First-principles data

| formula | symmetry | system | method | migration energy for three-dimensional diffusion [eV] |
|---|---|---|---|---|
| GaInPd2Ba | #129 | barium diffusion via vacancies, path: the easiest that leads in all three directions | r²SCAN on a learned potential's paths | 4.01 |
| ordered MgTe0.2Se0.8 | #119 | magnesium hopping between interstitial positions, ion charge: 2, path: the easiest that leads in all three directions | r²SCAN+rVV10 on a learned potential's paths | 1.11 |
| Na2SeO3 | #14 | sodium hopping between interstitial positions, ion charge: 1, path: the easiest that leads in all three directions | r²SCAN on a learned potential's paths | 0.52 |
| La3Si2O8Cl | #15 | lanthanum diffusion via vacancies, ion charge: 3, path: the easiest that leads in all three directions | r²SCAN on a learned potential's paths | 2.80 |
| MnSn2S4 | Imma | S migration by the vacancy mechanism, path: the easiest that leads in all three directions | r²SCAN on a learned potential's paths | 0.45 |
| NiAs-type ScTe | - | scandium hopping between interstitial positions, path: the easiest that leads in all three directions | r²SCAN+rVV10 on a learned potential's paths | 1.24 |
| ilmenite-type ZnTiO3 | R-3 | Zn migration by the vacancy mechanism, charge: 2, path: the easiest that leads in all three directions | r²SCAN on a learned potential's paths | 0.77 |
| chalcopyrite ZnGeP2 | - | zinc hopping between interstitial positions, ion charge: 2, path: the easiest that leads in all three directions | r²SCAN on a learned potential's paths | 0.64 |
| 2H-NiBaO3 | #194 | barium hopping between interstitial positions, ion charge: 2, path: the easiest that leads in all three directions | r²SCAN+U on a learned potential's paths | 1.31 |
| AlY | #63 | aluminum hopping between interstitial positions, path: the easiest that leads in all three directions | r²SCAN on a learned potential's paths | 1.59 |
| Sr5P8 | C2/m | Sr migration by the vacancy mechanism, charge: 2, path: the easiest that leads in all three directions | r²SCAN+rVV10 on a learned potential's paths | 2.03 |
| WSc6O12 | #148 | scandium diffusion via vacancies, ion charge: 3, path: the easiest that leads in all three directions | r²SCAN on a learned potential's paths | 2.28 |
| Ag2CdSiS4 | Pmn21 | Ag migration by the vacancy mechanism, charge: 1, path: the easiest that leads in all three directions | r²SCAN on a learned potential's paths | 1.21 |
| PdLaAs | #194 | lanthanum diffusion via vacancies, path: the easiest that leads in all three directions | r²SCAN on a learned potential's paths | 3.43 |
| ordered BaZr0.75Ti0.25O3 | #107 | barium diffusion via vacancies, ion charge: 2, path: the easiest that leads in all three directions | r²SCAN on a learned potential's paths | 4.00 |
| Sn5Y8Sb | #82 | yttrium diffusion via vacancies, path: the easiest that leads in all three directions | r²SCAN on a learned potential's paths | 0.70 |
| Pd2B | #58 | palladium diffusion via vacancies, path: the easiest that leads in all three directions | r²SCAN on a learned potential's paths | 1.12 |
| K2CuAs | Cmcm | Cu migration by the interstitial mechanism, charge: 1, path: the easiest that leads in all three directions | r²SCAN+rVV10 on a learned potential's paths | 0.48 |
| V3Ba2O9 | #4 | barium diffusion via vacancies, ion charge: 2, path: the easiest that leads in all three directions | r²SCAN+U on a learned potential's paths | 2.84 |
| CuAu-ordered GaAs0.5P0.5 | - | gallium diffusion via vacancies, ion charge: 3, path: the easiest that leads in all three directions | r²SCAN on a learned potential's paths | 2.27 |
| Ni2SbTe2 | #194 | nickel diffusion via vacancies, path: the easiest that leads in all three directions | r²SCAN+rVV10 on a learned potential's paths | 1.87 |
| orthorhombic SnS | #62 | sulfur diffusion via vacancies, ion charge: -2, path: the easiest that leads in all three directions | r²SCAN+rVV10 on a learned potential's paths | 1.37 |
| YLaAsS | #160 | sulfur hopping between interstitial positions, path: the easiest that leads in all three directions | r²SCAN+rVV10 on a learned potential's paths | 2.23 |
| rhombohedral BaBiO3 | R-3 | Ba migration by the vacancy mechanism, charge: 2, path: the easiest that leads in all three directions | r²SCAN on a learned potential's paths | 2.37 |
| Y5Ge3O | #193 | oxygen hopping between interstitial positions, path: the easiest that leads in all three directions | r²SCAN on a learned potential's paths | 1.36 |
| alpha-V2Zn2O7 | - | zinc diffusion via vacancies, ion charge: 2, path: the easiest that leads in all three directions | r²SCAN on a learned potential's paths | 1.06 |
| Sc6SbS4 | #63 | sulfur diffusion via vacancies, path: the easiest that leads in all three directions | r²SCAN on a learned potential's paths | 3.30 |
| layered perovskite TiSr2O4 | - | oxygen diffusion via vacancies, ion charge: -2, path: the easiest that leads in all three directions | r²SCAN on a learned potential's paths | 1.57 |
| RuNb2B2 | #128 | boron diffusion via vacancies, path: the easiest that leads in all three directions | r²SCAN on a learned potential's paths | 4.58 |
| Cs2NaCoCl6 | Immm | Na migration by the interstitial mechanism, charge: 1, path: the easiest that leads in all three directions | r²SCAN+U+rVV10 on a learned potential's paths | 0.47 |
| Ga2ZnO4 | #74 | zinc hopping between interstitial positions, ion charge: 2, path: the easiest that leads in all three directions | r²SCAN on a learned potential's paths | 0.86 |
| SnAg2La3 | #65 | lanthanum hopping between interstitial positions, path: the easiest that leads in all three directions | r²SCAN on a learned potential's paths | 0.89 |